DFT results

According to r²SCAN, Ba5Ga2Sb (space group Fmmm) has a lattice constant a of 12.38 angstrom, a length of lattice vector b of 12.38 angstrom and a unit-cell parameter c of 16.84 angstrom.
At the WC level, ordered Ga0.8Al0.2Sb (100) (space group I-4) (14.5 Å film) shows an electron affinity (EA) of 4.04 eV.
At the LDA level, Ta2MoN3 (space group P-6m2) shows a density of states within about 0.4 eV of the Fermi energy of 0.331 states/eV per atom.
At the mTASK level, tetragonal BaO2 (space group I4/mmm) shows a calculated maximum gap around the Fermi energy of 4.343 eV and a calculated electronic gap between occupied and empty levels of 4.343 eV.
At the PBEsol level, Sr2IrCd2 (space group C2/m) shows a V/N of 27.4 Å^3/atom.
According to vdW-DF-cx, BaRhIrSn2 (space group P4/nmm) has a calculated band-gap energy of 0.00 eV.
According to r2SCAN+SOC, WRu3Al2 (101) (space group P4/mmm) (11.4 Å film) has a density of states within about 0.2 eV of the Fermi energy of 0.584 states/eV per atom.
According to HSE06, a gold dopant on a nickel site (Au_Ni) in Mg2Sc3Ni3 (space group P63/mcm) (1 in 12) has a substitution energy of -0.80 eV.
At the r²SCAN level, TaMoN (010) (space group Cm) (5.9 Å film) (remark: doubtful: the cells may differ in a second way, such as a distortion that only some of them made, so their differences needn't come from the stated change) shows a density of states within about 0.2 eV of the Fermi energy of 0.563 states/eV per atom.
At the r²SCAN level, a neutral Ta vacancy (14-fold site) in Ta3Ni2 (space group I4/mmm) (25-atom cell, Ta-rich) shows a defect formation enthalpy ΔH_f of 3.24 eV.
At the r²SCAN level, BaWN3 (010) (space group C2/m) (3.9 Å film) shows a surface energy σ of 0.76 J m-2.
According to HISS, the (100) surface of AgCu4Al2 (space group I4/mmm) (4.5 Å film) (remark: doubtful) has a density of states within about 0.2 eV of the Fermi energy of 0.191 states/eV per atom.
At the PET-OMat-S (machine-learned potential) level, a gold dopant on a nickel site (Au_Ni) in Rh2NiAl (space group Fm-3m) (1 in 8) shows a substitution energy of 0.71 eV.
At the r²SCAN level, Cl substituting for F (site 1 of 2) in a sheet of PdTaF6 (1 in 24) shows a work function φ of 6.11 eV.
At the r²SCAN level, a neutral copper-on-silicon antisite defect (Cu_Si) (5-fold site) in Sr2Pd4CuSi3 (space group P-4m2) (30-atom cell, from the pure elements) shows a defect formation enthalpy ΔH_f of 1.15 eV.
According to HSE06, ScHfAg (001) (space group Pnma) (12.0 Å film) (remark: doubtful: it includes the strain energy of another functional's geometry) has a surface energy σ of 2.18 J m-2.
At the r2SCAN+rVV10 level, a cobalt dopant on a palladium site (Co_Pd) (10-fold site) in CaPd12 (space group P6/mmm) (1 in 36) (remark: doubtful) shows a M_tot per cell of 7.28 μB.
At the HISS level, ordered HgS0.5Se0.5 (110) (space group I-42d) (12.7 Å film) shows an electron affinity (EA) of 4.84 eV.
According to HSE06, GeSi5 (space group P21/m) has a calculated band-gap energy of 1.10 eV.
According to HSE06, a hafnium dopant on a titanium site (Hf_Ti) in Ti2MoGe6 (space group C222) (1 in 8) has a density of states within about 0.4 eV of the Fermi energy of 0.269 states/eV per atom.
According to r2SCAN+rVV10, a two-dimensional crystal of RhTeBr (space group P21/m) (1 layer) has an electron affinity (EA) of 5.39 eV.
At the r2SCAN+D3(BJ)-ATM level, the (100) surface of K2CuNbSe4 (space group Fddd) (4.3 Å film) (remark: doubtful: it includes the strain energy of another functional's geometry) shows a surface energy σ of 1.03 J m-2.
According to HSE06, a neutral missing phosphorus atom (v_P) in MgIrP (space group Pnma) (24-atom cell, from the pure elements) (remark: doubtful: it includes the strain energy of another functional's geometry) has a defect formation enthalpy ΔH_f of 1.06 eV.
According to r2SCAN+rVV10, a bismuth dopant on a tin site (Bi_Sn) in a sheet of HfZrSnS6 (1 in 4) has a work function φ of 6.85 eV.
According to PBEsol, a gallium dopant on a silicon site (Ga_Si) in HfWSi (space group Pnma) (1 in 8) has a density of states within about 0.4 eV of the Fermi energy of 0.359 states/eV per atom.
At the r²SCAN level, a neutral missing gallium atom (v_Ga) in Ga2BiSbO8 (space group Cmmm) (48-atom cell, from the pure elements) shows a defect formation enthalpy ΔH_f of 11.04 eV.
According to LDA, Ta3TiC4 (100) (space group I4/mmm) (11.0 Å film) has a calculated band-gap energy of 0.00 eV.
According to PBEsol, Sr4IrAu (101) (space group P4/mmm) (16.9 Å film) has a work function φ of 2.62 eV.
According to r²SCAN, CsHgFCl2 (010) (space group P21/m) (4.5 Å film) (remark: doubtful: the cells may differ in a second way, such as a distortion that only some of them made, so their differences needn't come from the stated change) has an electron affinity (EA) of 2.85 eV.
According to r²SCAN, Ta4W5 (10-10) (space group P-3m1) (7.8 Å film) has a density of states within about 0.2 eV of the Fermi energy of 0.921 states/eV per atom.
At the rMGGAC level, Fr2Na3Br5 (100) (space group C2/m) (13.2 Å film) shows an electron affinity (EA) of 0.86 eV.
According to PET-OMat-S (machine-learned potential), Nb2TaVGe4Sb4 (space group I4mm) has a VRH shear modulus G of 71.72 GPa, a VRH Young's modulus of 179.0 GPa, an ω_max(Γ) of the simulation cell of 260.5 cm-1, a mixing enthalpy with respect to P4mm NbVGe2Sb2 and P4mm NbTaGe2Sb2 of 2.956 meV per atom, a Poisson's ratio (Voigt–Reuss–Hill average) of 0.248 and a longitudinal wave velocity of the polycrystalline aggregate of 4.966 km s⁻¹.